{"compound": "V₂Ru(11-20) slab", "space_group": "P-3m1", "system": "10.3 Å thick", "method": "HSE", "remark": "doubtful: it includes the strain energy of another functional's geometry", "γ_surf [J/m2]": 3.1}
{"compound": "La₃Pd₄Ge₄", "space_group": "C2/m", "system": "Ga substituting for Ge (5-fold site), site fraction 1/12", "method": "rev-vdW-DF2", "remark": "doubtful: it includes the strain energy of another functional's geometry", "energy of substitution [eV]": 0.0}
{"compound": "cementite-type Cr₃C(001) slab", "system": "4.5 Å thick", "method": "r²SCAN", "average DOS within approximately ±0.2 eV of the Fermi level [states/eV per atom]": 0.678}
{"compound": "Mo₃SnS₅Se₃", "space_group": "P3m1", "system": "neutral Sn-on-S antisite (site 1 of 5), 36-site supercell", "method": "HSE06+D3(BJ)", "remark": "doubtful: the moment doesn't fit the electron count, so bands are partly filled on this k-mesh", "computed electronic gap between occupied and empty levels [eV]": 0.000, "net spin magnetization integrated over the cell [μB]": 1, "maximum local spin moment [μB]": 0.184}
{"compound": "PdNiAu₆(100) slab", "space_group": "I4/mmm", "system": "4.0 Å thick", "method": "HISS", "work function Φ [eV]": 5.2}
{"compound": "PtGe₂", "space_group": "Pnnm", "method": "HSEsol", "computed E_gap [eV]": 0.0, "experiment": "band gap 0 eV (metallic, no gap)"}
{"compound": "Cu₃AgO₄", "space_group": "Fmmm", "method": "r²SCAN", "computed E_gap [eV]": 0.0}
{"compound": "Zn₂Sn₂P₃Sb", "space_group": "C2", "method": "r²SCAN", "lattice constant a [Å]": 13.00, "unit-cell edge length b [Å]": 5.811, "c-axis lattice parameter [Å]": 5.822}